3C-SiC (F-43m), Au on C's site, charge +1, no free-carrier scattering / r²SCAN + T-matrix and Boltzmann transport (remark: this method missed its lab check on dopants that give free carriers; the defect's scattering is probably a little low; rough, as its electronic state depends on the k-points) / critical defect concentration for a 10% drop in κL at 300 K: 2e+18 cm⁻³ / critical defect concentration for a 50% drop in κL at 300 K: 3e+19 cm⁻³
In-Ga-O in the amorphous phase (In:Ga at. ratio 1:1), In atom (bonded to 5 O; to 6 O without the defect; 3.68 Å from the defect) at interstitial H (charge -1; as a hydroxyl; nearest metals In at 2.4 Å, Ga at 2.4 Å, Ga at 2.5 Å, Ga at 2.8 Å and Ga at 3.1 Å) / DFT-r2SCAN (remark: not checked against measurements; a learned potential made the glass; it may ionize in a larger cell; metals trap two of the electrons, and in HSE06 such forms are almost never as stable as charge +1; without the cell's charged background, about 0.2 eV higher per unit of positive charge; with the core hole its sign may differ) / initial-state chemical shift of the In 1s binding energy from its mean in the defect-free film: -0.01 eV / defect-induced initial-state shift in the In 1s binding energy of the same atom: 0.38 eV
hexagonal boron nitride, Al(B)-Si(B) complex, expt. lattice, Q = -1 / DFT-r2SCAN / Bader charge on a single N atom at 1.2 Å from the defect centre: -2.29 e / Bader charge on a single N atom at 1.8 Å from the defect centre: -2.25 e / Bader charge on a single N atom at 2.3 Å from the defect centre: -2.25 e / 2-atom average of the B net atomic charge (Bader) at 2.3 Å from the defect center: 2.22 e / Bader charge on a single N atom at 2.4 Å from the defect centre: -2.25 e / Bader charge on a single B atom at 2.9 Å from the defect centre: 1.62 e
CH3CHI adsorbed on Ru(0001) precovered with 11.8 F per nm², 1.02 nm² cell / optB88-vdW//rev-vdW-DF2 (remark: the same calculation in rev-vdW-DF2 missed its lab check on clean surfaces) / formation energy relative to CH₄(g), HI(g) and H₂(g): 1.42 eV / change in adsorption energy relative to the clean surface (positive = weaker binding): -0.58 eV
SnF4(001), ligand transfer F* + TiCl4 → Cl* + TiFCl3, which hands Cl to a top Sn atom (originally bonded to 6 F; already with 1 Cl in place of as many F), 1.65 nm² cell / transition-state theory on ωB97M-V//r²SCAN+rVV10 (remark: r2SCAN+rVV10 missed its lab check on barriers; a lower path may exist; the products lie above the transition state; the saddle may be that of another motion) / log10 of the rate per empty site in s⁻¹ for gas-phase reactant at 1 Torr crossing the barrier at 150 °C: -4.9 / log10 of the rate per empty site in s⁻¹ for gas-phase reactant at 1 Torr crossing the barrier at 250 °C: -4.0 / log10 of the rate per empty site in s⁻¹ for gas-phase reactant at 1 Torr crossing the barrier at 350 °C: -3.4 / log10 k (k in s⁻¹) at 150 °C, starting from the adsorbed state: 2.4 / log10 k (k in s⁻¹) at 250 °C, starting from the adsorbed state: 4.0 / log10 k (k in s⁻¹) at 350 °C, starting from the adsorbed state: 5.1
aluminium fluoride (AlF₃), struck Al lattice atom, α-AlF₃, 6 F neighbours, 176-atom supercell at 0 K, PKA direction [-0.28 1 -0.72 -0.28], 24° from the closest bond direction, impact parameter 0.8 Å with the F atom 1.6 Å ahead, single trajectory at E_PKA = 74 eV / r²SCAN molecular dynamics / E_kin of the PKA at 35.96 fs: 0.67 eV / E_kin of the PKA at 54.44 fs: 0.62 eV / E_kin of the PKA at 80.94 fs: 1.86 eV / E_kin of the PKA at 120.56 fs: 0.46 eV / E_kin of the PKA at 180.64 fs: 0.69 eV / E_kin of the PKA at 270.37 fs: 0.15 eV
Si₀.₅Ge₀.₅(100)-(2×1):H (one H per dimer atom), etch step (*Ge)(*Si)(*SiH)GeF + HF(g) → (*Si)(*SiH)GeF2 + *GeH (HF breaking the Ge-Ge back bond), initial d(Ge–F) = 1.77 Å, d(Ge–Si) = 2.40 and 2.47 Å, d(Ge–Ge) = 2.44 Å at the reacting Ge, cleaved bond 2.44 Å, cell area 1.22 nm² / HSE06-D3(BJ)//r²SCAN+rVV10 (remark: not checked against measurements; one random arrangement of the alloy) / energy change on adsorption of the intact reactant (negative if bound): -0.48 eV / product energy minus the sum of the isolated reactant energies: 0.31 eV
the aqueous cleavage of the Si-O bond of Si(OSiH3)2F-OSiH3 (a cluster model of SiO2) by water (helped by acetic acid), 3 further explicit waters, etchant at 1 mol/L, an alternative to the lowest path found, associative path / ωB97M-V/C-PCM//B3LYP-D4 (remark: this method missed its lab check) / Gibbs free energy of activation ΔG‡ at 25 °C for the greatest climb from the reactants or any previously reached minimum: 70.8 kJ/mol